First-principles data

Calculations on the band of the Si-O stretch of OH bonded to Si (mixed with the motion of the slab's own bonds; bend of OH bonded to Si; the higher in wavenumber of 2 such; 6 modes per cell) at the reacting site before the step O-MoOCl3* + NH3 → O-MoOCl2(NH2)* + HCl (earlier: MoOCl4 binds at O-H and loses Cl as HCl) on (101) surface of α-cristobalite SiO2 with 4.9 Q³ silanols/nm² (lateral cell size 1.6 nm²) with r²SCAN+rVV10 (remark: not checked against measurements) yield an IR intensity per cell with the field normal to the surface of 750 km/mol.
With DD-PBE0 on HSE06 geometries, we obtain for the Pt–Se complex (Pt_Si–Se_Si) in c-silicon (charge 0, spin 1, about C3v symmetry, nucleus: Pt with 3 Si at 2.31 to 2.32 Å and 1 Se at 2.50 Å, part of the defect and with the most spin) (remark: transition-metal guests' couplings missed their lab check; the ground state is unsure; sensitive to the k-mesh; rough, as it's sensitive to the k-mesh; the orbital term is left out, and may be large) an axial hyperfine parameter b for platinum-195 (defined by A∥ = a + 2b) of -133 MHz.
Calculations on the first transition state in the aqueous cleavage of the Si-N bond of Si(NH2)F2-N(SiH3)2 (a cluster model of silicon nitride) by OH⁻ with N(CH3)4⁺ (3 further explicit waters, etchant at 1 mol/L, its parts already together, associative path; at this point: Si-O forms and H transfer) with ωB97M-V/SMD//B3LYP-D4 yield a Si-N WBO (bond to leaving group) of 0.78, an IAO atomic charge at the Si centre of 1.92 e, an IAO atomic charge on the departing N atom of -1.34 e and a Wiberg index of the developing Si···O bond of 0.06.
With HSE06, we obtain for a missing nitrogen atom near the interface of Al0.5Ga0.5N coherently grown on GaN(0001) (distance 4.1 Å into the Al0.5Ga0.5N from interface 2, N-face GaN(000-1) against Al0.5Ga0.5N, site coordinated by 2 Al + 2 Ga) (remark: one site in one model) a total spin magnetisation in charge state +1 of 0.00 μ_B and a minimum Ga–Ga distance across the vacancy (q = +1) of 3.09 Å.
With r²SCAN on r²SCAN+rVV10 geometries, we obtain for the adsorbed product of the step MeOH → OMe* + H* (MeOH dissociates at a bond to H) on bare rutile TiO2(110) (coverage 0.87 per nm²) (remark: the product may have lower forms) an adsorbate-induced vacuum level shift relative to the adsorbate-free surface of -0.62 eV.
Calculations on Fe on Zn's site in ZnTe (space group F-43m) (net spin 4 μB at charge 0 and 3 μB at charge -1) with HISS (remark: this method missed its lab check) yield a trap level E_t − E_v (−/0) of 2.04 eV and a trap depth E_c − E_t (−/0) of 0.59 eV.
With r²SCAN, we obtain for an O atom (bonded to 1 Ga and 3 Zn at 1.83 to 2.11 Å) in amorphous Ga-Zn oxide (Ga:Zn = 1:2) (defect-free, quenched sample 3) (remark: such values missed their lab check; a learned potential made the glass) a C_Q (e²qQ/h) of ¹⁷O of -2.68 MHz and an EFG tensor asymmetry of 0.81.
Calculations on the Si–Ti complex (Si_Al–Ti_Al) in 2H-aluminum nitride (charge -1, spin 3/2, about C1 symmetry, nucleus: Si with 4 N at 1.68 to 1.79 Å, part of the defect, 3.21 Å from the atom with the most spin) with DD-PBE0 on HSE06 geometries yield an atomic spin population (Voronoi partitioning) of 0.032 electrons.
Calculations on interstitial H near the Ge(001)/Al2O3 interface (5.8 Å into the amorphous Al2O3 from interface 2, the lower (001) face of Ge against Al2O3, bonded to 1 O at charge +1, bonded to 2 Al at charge -1, Fermi level at the VBM of Ge, against H2 molecules) with r²SCAN (remark: one site in one model; includes a wider rearrangement of the stack; not checked against measurements) yield a formation energy (q = +1) of -0.89 eV.
Calculations on an As atom (bonded to 1 As at 2.49 Å, 1 Ga at 2.53 Å and 2 In at 2.67 Å; 2.4 Å from the defect's centre; 6.9 Å into the In0.5Ga0.5As from the interface) at a Ga vacancy (charge +1; 8.4 Å into the In0.5Ga0.5As from the interface) in a stack of Al2O3 on the As-terminated (001) face of In0.5Ga0.5As with r²SCAN ΔSCF on HSE06 geometries (remark: atoms' shifts narrowly missed their lab check; one small model of the interface; the alloy is an ordered stand-in; atoms move off their sites) yield an As 3d core-level shift relative to the mean binding energy inside defect-free In0.5Ga0.5As of 0.55 eV.
With HSE06 on r²SCAN geometries, we obtain for a recoiling O atom in HfO2 (hafnium oxide) (baddeleyite-type monoclinic cell, a < b < c, β = 99°, recoil atom bonded to 3 Hf, 192-atom supercell at 0 K, PKA direction [0.28 -0.91 -1], 45° off the direction to a bonded neighbour, impact parameter 0.3 Å to the O atom 2.5 Å ahead, single trajectory, PKA energy 39.1 eV) (remark: not checked against measurements; the pseudopotentials are a few % off in the closest collision) a trajectory's peak potential energy above that of the defect-free crystal of 28.68 eV.
Calculations on the O interstitial near the SiO2/Si(001) interface (model 2) (0.0 Å into the Si from interface 1, bonded to 2 Si at charge 0, Fermi level at the VBM of Si, against O2 molecules) with HISS (remark: one site in one model; the defect moves or rebonds away from this site; not checked against measurements) yield a formation energy (q = 0) of -4.83 eV.
Calculations on an additional N atom in a-Ta75Si25 (single amorphous cell, rate-limiting saddle of the minimum-barrier percolation path, nearby Ta at 1.93, 1.95, 2.03 and 2.38 Å, without ZPE correction) with PBEsol on rescaled r²SCAN geometries (remark: not checked against measurements; for H in metallic glasses such barriers are mostly above the measured ones; a learned potential made the glass) yield a permeation activation energy (per atom, referenced to gas-phase N2) of -0.34 eV and a diffusion energy barrier of 2.64 eV.
Calculations on a Zn atom (bonded to 4 O; 3.18 Å from the defect) at an O vacancy holding one H (charge -1; as H on metal; the missing O was bonded to 3 In and 1 Ga; nearest metals In at 2.0 Å, Ga at 2.1 Å, In at 2.2 Å, In at 2.2 Å and Zn at 3.3 Å) in a-InGaZnO (In:Ga:Zn = 3:1:2) with LAK on r²SCAN geometries (remark: such values missed their lab check; a learned potential made the glass; it may ionize in a larger cell; metals trap two of the electrons, and in HSE06 such forms are almost never as stable as charge +1) yield a ⁶⁷Zn NQCC (C_Q) of 14.0 MHz.
Calculations on Sb on Ge's site next to a vacancy of Ge in diamond-cubic Ge (space group Fd-3m) (at the measured lattice, charge 0, spin 1/2, about Cs symmetry, nucleus: Ge with 4 Ge at 2.45 to 2.47 Å, 2.47 Å from the atom with the most spin) with HSE06 yield an atomic spin population (Voronoi partitioning) of 0.045 electrons, an integrated s spin density inside the atomic PAW sphere of 0.002 electrons, a p-orbital spin population in the atom's PAW sphere of 0.017 electrons and a d-orbital spin population in the atom's PAW sphere of 0.003 electrons.
With LAK on r²SCAN geometries, we obtain for an O atom (bonded to 2 In and 2 Zn; 3.63 Å from the defect) at interstitial H (charge +1; as a hydroxyl; nearest metals Zn at 2.5 Å, Zn at 2.5 Å, Zn at 2.6 Å, In at 2.7 Å and In at 3.2 Å) in a-InGaZnO (In:Ga:Zn = 2:1:3) (remark: such values missed their lab check; a learned potential made the glass; includes a lasting rearrangement of the glass) a C_Q (e²qQ/h) of ¹⁷O of -2.95 MHz.